DFT results

We ran r2SCAN+rVV10 on Rb2CaHg2Se4 (C2/m) and found that its electron density of states mass is 0.23 m_e, its effective density of conduction states at 300 K is 2.8e+18 per cm³, its distance to the next conduction band is 0.59 eV, its hole mass is 1.0 m_e, its hole density of states mass is 2.2 m_e and its effective density of valence states at 300 K is 8.3e+19 per cm³.
We ran DFT-r2SCAN on trigonal Rb₃NaTe₂O₆ (P3̄m1, no. 164) and found that its electron density of states mass is 1.7 m_e, its effective density of conduction states at 300 K is 5.7e+19 per cm³, its distance to the next conduction band is 0.91 eV, its hole mass is 17 m_e, its hole density of states mass is 18 m_e and its effective density of valence states at 300 K is 1.9e+21 per cm³.